SCAN+rVV10 run on TiNiAg [No. 107] finished: D(E) averaged from about 0.2 eV below to about 0.2 eV above EF = 0.364 states/eV per atom, average electron speed at the Fermi level = 4.302 10⁵ m/s
AM05 run on Au₂SnCuIn₂ [No. 5] finished: D(E) averaged from about 0.2 eV below to about 0.2 eV above EF = 0.350 states/eV per atom
PBEsol run on Hf₂PdIn [No. 123] finished: D(E) averaged from about 0.2 eV below to about 0.2 eV above EF = 0.758 states/eV per atom, average electron speed at the Fermi level = 3.938 10⁵ m/s, isotropic shear modulus μ (Hill approximation) = 48.31 GPa, Hill Young's modulus EH = 128.6 GPa, elastic tensor component C11 = 165.5 GPa, elastic tensor component C12 = 95.36 GPa
PBEsol run on W3Cr [Fm-3m] finished: D(E) averaged from about 0.2 eV below to about 0.2 eV above EF = 0.546 states/eV per atom, isotropic shear modulus μ (Hill approximation) = 143.4 GPa, Hill Young's modulus EH = 372.5 GPa, elastic tensor component C11 = 530.8 GPa, elastic tensor component C12 = 196.2 GPa, elastic tensor component C44 = 129.4 GPa
PBEsol run on NbCo5 [Cmmm], on the lattice of NbIr5 finished: D(E) averaged from about 0.2 eV below to about 0.2 eV above EF = 1.133 states/eV per atom, spin polarization near the Fermi level = -63.89 %, maximum atom-resolved spin moment = 1.690 μB
r²SCAN run on LaAu₄Ag₂ [No. 139] finished: D(E) averaged from about 0.2 eV below to about 0.2 eV above EF = 0.481 states/eV per atom
HSE06 run on Co3Ga2Ge2 [Immm] finished: D(E) averaged from about 0.2 eV below to about 0.2 eV above EF = 0.286 states/eV per atom
TPSS run on Ti3Cu [I4/mmm] finished: D(E) averaged from about 0.2 eV below to about 0.2 eV above EF = 1.462 states/eV per atom, average electron speed at the Fermi level = 1.846 10⁵ m/s
BLYP run on ordered Hf₀.₅Ti₀.₅Rh₃ [No. 123] finished: D(E) averaged from about 0.2 eV below to about 0.2 eV above EF = 0.996 states/eV per atom
HSE06 run on V4IrAu [P4/mmm] finished: D(E) averaged from about 0.2 eV below to about 0.2 eV above EF = 0.695 states/eV per atom
AM05+SOC run on Sc₄Sb₃S [No. 65] finished: D(E) averaged from about 0.2 eV below to about 0.2 eV above EF = 0.352 states/eV per atom
HSE06 run on Mg5Y [P4/mmm] finished: D(E) averaged from about 0.2 eV below to about 0.2 eV above EF = 0.399 states/eV per atom
r²SCAN run on La2Cu [R-3m] finished: D(E) averaged from about 0.2 eV below to about 0.2 eV above EF = 1.325 states/eV per atom, average electron speed at the Fermi level = 3.131 10⁵ m/s, direction-averaged Drude plasma frequency = 4.136 eV, in-plane Drude plasma frequency = 3.757 eV, unscreened plasma frequency along c = 4.806 eV, ρ0λ averaged over transport directions = 11.32 10⁻¹⁶ Ω m²
HISS run on Ta₂HfC₂Si [No. 107] finished: D(E) averaged from about 0.2 eV below to about 0.2 eV above EF = 0.203 states/eV per atom
LDA run on ZrPt₈ [No. 139] finished: D(E) averaged from about 0.2 eV below to about 0.2 eV above EF = 0.937 states/eV per atom
vdW-DF-cx run on B2 RuAl, -0.5% (110) biaxial strain finished: D(E) averaged from about 0.2 eV below to about 0.2 eV above EF = 0.796 states/eV per atom, average electron speed at the Fermi level = 5.548 10⁵ m/s, energy relative to the unstrained structure = 0.851 meV atom⁻¹, average in-plane normal stress (+ tensile, − compressive) = -2.070 GPa
PBEsol+SOC run on TiRu₇ [No. 225] (remark: doubtful) finished: D(E) averaged from about 0.2 eV below to about 0.2 eV above EF = 1.089 states/eV per atom
LAK run on MoZr₂N [No. 71] finished: D(E) averaged from about 0.2 eV below to about 0.2 eV above EF = 0.667 states/eV per atom, average electron speed at the Fermi level = 2.892 10⁵ m/s
HSE06 run on InLaPt₄ [No. 216] finished: D(E) averaged from about 0.2 eV below to about 0.2 eV above EF = 0.371 states/eV per atom
PBEsol run on IrNi [No. 123] finished: D(E) averaged from about 0.2 eV below to about 0.2 eV above EF = 1.131 states/eV per atom, average electron speed at the Fermi level = 3.984 10⁵ m/s, isotropic shear modulus μ (Hill approximation) = 146.2 GPa, Hill Young's modulus EH = 379.0 GPa, elastic tensor component C11 = 515.7 GPa, elastic tensor component C12 = 201.4 GPa
PBEsol run on Cu3Au-type ZrPt₃, +1.5% (001) biaxial strain finished: D(E) averaged from about 0.2 eV below to about 0.2 eV above EF = 0.144 states/eV per atom, energy relative to the unstrained structure = 7.803 meV atom⁻¹, average in-plane normal stress (+ tensile, − compressive) = 5.096 GPa, average electron speed at the Fermi level = 3.857 10⁵ m/s
mBEEF run on CsF₂ [No. 139] finished: D(E) averaged from about 0.2 eV below to about 0.2 eV above EF = 0.624 states/eV per atom, average electron speed at the Fermi level = 3.733 10⁵ m/s
SOGGA run on SrAgSn [P63/mmc] (remark: doubtful) finished: D(E) averaged from about 0.2 eV below to about 0.2 eV above EF = 0.642 states/eV per atom
BLYP run on ordered Zr₀.₂₅Hf₀.₇₅C [No. 65] finished: D(E) averaged from about 0.2 eV below to about 0.2 eV above EF = 0.139 states/eV per atom